DFT results

[HSE06 ΔSCF on r2SCAN+rVV10 geometries] gaseous bis(cyclopentadienyl)dihydridotungsten (WCp2H2), W atom (bonded to 2 H and 10 C), isolated molecule (remark: its lab check passed, but lacked some of these elements; less sure for a transition metal in a compound): W 4f7/2 binding energy shift relative to W bonded to 6 F in gas-phase WF6 = -9.48 eV
[RPBE//r2SCAN+rVV10] Si(110)-Cl surface, reaction GeCl2(g) + Cl* → GeCl3* (insertion in a surface bond) at a surface Si atom, A = 1.25 nm² per surface cell (remark: not checked against measurements; includes the strain of a crowded layer): ΔE_ads before reaction (negative if bound) = 0.19 eV, energy of the product relative to the separated reactants = 1.25 eV
[DFT (r2SCAN)] Al3Sc (Pm-3m, #221), vacancy-mediated Fe diffusion, occupying the Al lattice site, associated with a missing Al atom (remark: not checked against measurements; activation energies built on it missed their lab check): barrier to long-range 3D migration = 1.44 eV, highest transition-state energy among the impurity hops, referenced to the ground-state impurity–vacancy complex = 1.44 eV
[rev-vdW-DF2] SiI2N(C(CH3)(NCH3))(CH3) adsorbed on Si-terminated CoSi2(111): q_ads (Bader) = -0.33 e, work function shift on adsorption at 1 adsorbate per 1.12 nm² = -0.88 eV, ω_max of the adsorbate (harmonic) = 3081 cm^-1
[RPBE ΔSCF on r2SCAN+rVV10 geometries] clean (010) face of orthorhombic NiSi (Pnma, shortest axis b), W atom (in Cl3OW; bonded to O and 3 Cl, and to Si of the surface) of reacted WOCl4 (split into Cl3OW (on Ni and Si) and Cl (on Si)), adsorption density 0.89 nm⁻² (remark: not checked against measurements; the thin slab distorts; the surface is metastable, as it has a lower form; other products may be lower; less sure for a transition metal in a compound): EB(W 4f7/2) + φ(adsorbate-free surface) − EB(W 4f7/2 of gaseous WOCl4, site bonded to O and 4 Cl) = -5.72 eV
[ωB97X-D3(BJ)] gaseous AlH(OMe)2⁻, doublet, anion of: hydridodimethoxoaluminium (remark: the ion is at best metastable): Al Hirshfeld charge = 0.09 e, q_Hirshfeld(terminal H on central Al) = -0.23 e, net charge of each methoxo ligand from Hirshfeld analysis = -0.43 e, Hirshfeld spin on Al = 0.75, Hirshfeld spin population on the terminal H atom bonded to the central Al = 0.06, Hirshfeld spin on each OCH3 ligand = 0.09
[r2SCAN+rVV10] Mg-doped polar orthorhombic ZrO2 (Pca2₁) with Mg on 3.12% of cation sites and charge-compensating vacancies on 1.56% of O sites, film orientation (001), biaxial strain +1%, alloy model: one Zr31MgO63 SQS, domain state: single, tensor axes: 1 = long axis, 3 = P direction from the fluorite reference (remark: not checked against measurements): piezoelectric modulus e33 = -1.80 C m⁻², piezoelectric modulus e31 = -2.11 C m⁻², piezoelectric modulus e32 = -1.94 C m⁻², piezoelectric modulus e15 = -0.37 C m⁻², piezoelectric modulus e24 = 0.63 C m⁻²
[rev-vdW-DF2//r2SCAN+rVV10] NH3 on AlN(0001) where each top Al atom carries either OH (three in four) or H2O (one in four), molecularly adsorbed at 1.00 per nm² (remark: not checked against measurements; the slab has an unscreened polarization field; the surface is metastable, as it has a lower form; at best metastable, as a reacted form is lower in r2SCAN+rVV10): Ead (negative values indicate attraction to the surface) = -0.48 eV
[rev-vdW-DF2] single Sn atom on freestanding 1H-TaS2 monolayer with one S vacancy in the top S layer, at the saddle point for penetration through the sheet: out-of-plane position relative to the sheet centre plane = -0.74 Å, net Bader charge of Sn = 0.44 e, Sn magnetic moment (Hirshfeld) = 0.00 Bohr magnetons, total spin moment of the cell = 0 Bohr magnetons, r_min(Sn–S) = 2.30 Å, r_min(Sn–Ta) = 2.59 Å
[HSE06 on r2SCAN geometries] amorphous 1:4:1 indium-gallium-zinc oxide, Ga atom (bonded to 5 O at 1.84 to 2.27 Å), quenched structure 1, no defects (remark: such values missed their lab check; a learned potential made the glass): ⁷¹Ga quadrupolar coupling constant C_Q = -15.7 MHz
[RPBE//r2SCAN+rVV10] rearranged, otherwise clean β-Ga2O3(010) slab with HF adsorbed at an areal density of 7.3 nm⁻², removal of one surface atom as GaF3(g), surface area of 1.37 nm² per cell (remark: not checked against measurements; a rebuilt layer, which a real surface needn't reach; an upper bound): E_rem, lowest value among the sites found, any ligands sourced from the surface = 2.13 eV
[CCSD(T) with measured sublimation enthalpies and rev-vdW-DF2's formation energy of the solid] the reaction RuF5(g) + 9/2 SiHCl3(g) → RuSi(s) + 9/4 SiCl4(g) + 5/4 SiF4(g) + 9/2 HCl(g): ΔH(298 K) of reaction = -10.77 eV
[harmonic transition-state theory on r2SCAN+rVV10//rev-vdW-DF2] CH2NH* → CH2* + NH* on Al-terminated θ-CuAl2(001) (remark: the same calculation in rev-vdW-DF2 missed its lab check on barriers): log10(k1/s⁻¹), forward step, T = 200 °C = -1.9, log10(k1/s⁻¹), forward step, T = 300 °C = 0.9, log10(k1/s⁻¹), forward step, T = 400 °C = 2.9, log10 of the backward rate constant in site⁻¹ s⁻¹ at 300 °C and unit coverages = -10.0, log10 γ at 300 °C, γ = reaction probability per gas-surface collision = 0.0
[vdW-DF2] Br2 on clean Cu(111), coverage 1.14 per nm², reacted: split into 2 × Br (on Cu), 1 Br-Br bond opened: shortest bond from adsorbate Br to surface Cu = 2.62 Å
[ωB97X-D3(BJ)] gaseous CuCl(NH3)⁺, doublet, cation of: amminechlorocopper: Cu Hirshfeld charge = 0.65 e, Cl Hirshfeld charge = 0.00 e, Hirshfeld fragment charge of the coordinated ammonia molecule = 0.34 e, Hirshfeld spin on Cu = 0.44, Hirshfeld spin on Cl = 0.54, Hirshfeld spin population ρs(NH₃) = 0.01
[RPBE] Al3Ni (Pnma, #62), interstitial Al (remark: the same calculation in r2SCAN missed its lab check on diffusion in compounds; its lowest form is Al on Ni's site plus Ni interstitial): migration energy along the c axis = 0.65 eV, c-axis diffusion activation energy Q, E_f + Em, stoichiometric composition at 300 °C = 2.49 eV, Em (∥ c) from the lowest metastable minimum on the path = 0.28 eV
[HSE06 on r2SCAN geometries] amorphous oxide of Ga and Zn in the atomic ratio 2:1, Zn atom (bonded to 4 O at 1.93 to 2.09 Å), quenched structure 2, no defects (remark: such values missed their lab check; a learned potential made the glass): ⁶⁷Zn quadrupole coupling C_Q (eQV_zz/h) = 51.3 MHz
[ωB97M-V/C-PCM//B3LYP-D4] Si-Si scission by HF2⁻(aq) (Si model cluster: Si(SiH3)F2-SiH3), 3 extra explicit H2O, [etchant] = 1 M, associative pathway (remark: this method missed its lab check): ΔG(separated reactants → product complex) at 25 °C = -137.5 kJ mol⁻¹
[PBE0-D3(BJ)/SMD//B3LYP-D4] H2SO4 attack on a Ga(OH)2(H2O)-AsH2 cluster representing GaAs with Ga–As bond rupture in aqueous medium, etchant conc. 1 M, its parts pre-associated, 3 added explicit waters, alternate to the lowest path located, metal takes up the entering group first (remark: this method missed its lab check; the vibrations don't confirm a saddle; the metal has fewer neighbors than in many solids, so may react far more easily than its film; the metal may hold too few waters; ωB97M-V's barriers on metals are below measured ones): Gibbs free energy barrier at 25 °C (largest rise from the reactants or any preceding minimum) = 71.2 kJ mol⁻¹
[r2SCAN-D4//ωB97X-D3(BJ)] gaseous CoCl2Br, name: bromodichlorocobalt (remark: not checked against measurements; not a one-electron transition, so may not be a spectrum's first strong band): VEA = 3.53 eV, anion vertical detachment energy = 4.10 eV
[RPBE//r2SCAN+rVV10] clean (110) surface of tungsten, reaction SiH3(NiPr2) → SiH3* + NiPr2* (SiH3(NiPr2) = (diisopropylamino)silane), A = 1.13 nm² per cell (remark: not checked against measurements): reaction energy from the separated reactants to the adsorbed products, with the surface annealed = -1.00 eV
[r2SCAN on r2SCAN+rVV10 geometries] hydroxylated alpha-phase Al2O3 (0001) with 15.3 × 10¹⁴ bridging OH groups per cm², Cl atom (in BCl2; bonded to B; accepting an H bond from O; one of 2 alike) of the adsorbed product of the step O-H* + BCl3 → O-BCl2* + HCl, adsorption density 0.73 nm⁻² (remark: the product may have lower forms): ground-state partial charge on Cl from Bader analysis = -0.71 e, Bader atomic charge q(Cl) in the core-hole final state, hole charge counted = 0.04 e, increase in the adsorbate's Bader electron population with the core hole (an overestimate of the charge transfer) = 0.17, spread of initial-state Cl 2p3/2 binding-energy shifts over like sites (maximum minus minimum) = 0.08 eV
[DFT (r2SCAN)] amorphous 1:1:2 indium-gallium-zinc oxide, In atom (bonded to 4 O; to 5 O without the defect; 3.01 Å from the defect) at an O vacancy holding one H (charge -1; as H on metal; the missing O was bonded to 2 Ga and 1 Zn; nearest metals Ga at 1.6 Å, Zn at 2.0 Å, In at 3.0 Å, Zn at 3.2 Å and Zn at 3.4 Å) (remark: not checked against measurements; a learned potential made the glass; it may ionize in a larger cell; metals trap two of the electrons, and in HSE06 such forms are almost never as stable as charge +1; includes a lasting rearrangement of the glass; without the cell's charged background, about 0.2 eV higher per unit of positive charge; with the core hole its sign may differ): In 1s BE shift (initial state only) vs. mean In BE of the defect-free film = 0.17 eV, initial-state ΔBE(In 1s) vs. the same atom without the defect = 0.12 eV
[PW6B95-D3(BJ)//ωB97X-D3(BJ)] the gas-phase reaction HfCp2Cl2 + SiH3NHSiH3 → Hf(N(SiH3)2)Cp2Cl + HCl, second reactant: a molecular model of an imide bridge; surface modeled: silicon nitride (remark: not checked against measurements): enthalpy of reaction at 298 K = 78.0 kJ mol⁻¹
[LAK] CsCl-type TiRe, r2SCAN-optimized geometry: mean Fermi velocity vF = 7.33 ×10⁵ m/s
[r2SCAN with semicore states] amorphous 5:1:6 indium-gallium-zinc oxide, O atom (bonded to 1 In, 1 Ga and 2 Zn at 1.92 to 2.15 Å), quenched structure 2, no defects (remark: such values missed their lab check; a learned potential made the glass): ¹⁷O NMR quadrupolar coupling parameter C_Q = -2.00 MHz
[a collision-limit estimate on PBE0-D3(BJ)] the gas-phase reaction ZrCl3(OtBu) → ZrCl2(OtBu) + Cl (remark: not checked against measurements): maximum possible log10 k∞ at 200 °C, k∞ in s⁻¹ = -36.2, maximum possible log10 k∞ at 300 °C, k∞ in s⁻¹ = -26.9, maximum possible log10 k∞ at 400 °C, k∞ in s⁻¹ = -20.3
[DFT (r2SCAN)] Mo (Im-3m, #229), (110) cleavage through a layer of interstitial H, 1 H per 4 primitive in-plane unit cells (planar density 3.56 × 10¹⁴ cm⁻²), electrically neutral cell, fracture plane between layers initially 2.23 Å apart: cleavage stress σ at an opening of 2.2 Å (unrelaxed) = 7.99 GPa
[ωB97M-V/SMD//B3LYP-D4] H3PO4-mediated hydrolytic cleavage of the Si–Si bond of the silicon model cluster SiH(SiH3)2-SiH3 in water, 3 extra explicit H2O, [etchant] = 1 M, associative pathway (remark: this method missed its lab check): gas-phase electronic contribution to the activation free energy at 25 °C = 146.5 kJ mol⁻¹, continuum solvation contribution to the Gibbs energy of activation at 25 °C = -39.3 kJ mol⁻¹, zero-point correction to the Gibbs free energy barrier at 25 °C = -3.0 kJ mol⁻¹, thermal enthalpy contribution to the Gibbs free energy of activation at 25 °C = -2.0 kJ mol⁻¹, -TΔS term in the Gibbs free energy barrier at 25 °C = 59.5 kJ mol⁻¹
[r2SCAN with HSE06 band edges] wurtzite InN (P63mc), Cr on In's site (remark: a further charge may be stable; this method missed its lab check): highest stable charge q = 3 e, lowest stable charge state = 0.00 e
[ωB97M-V//ωB97X-D3(BJ)] the gas-phase ion-pair formation e⁻ + Ir(acac)(CO) → Ir(CO)⁺ + acac⁻ + e⁻, acac: acetylacetonato (remark: not checked against measurements): thermochemical onset at 0 K = 9.21 eV
[vdW-DF2] tricarbonyl(2,3-dimethylbutadiene)ruthenium adsorbed on bare Ru(0001), coverage 0.99 per nm², reacted: split into RuC8H10O2 (on Ru) and CO (on Ru), 3 Ru-C bonds opened and 1 Ru-O bond formed (remark: the same calculation in r2SCAN+rVV10 missed its lab check; other products may be lower): reactive adsorption energy relative to the gas-phase molecule (negative = exothermic) = -1.73 eV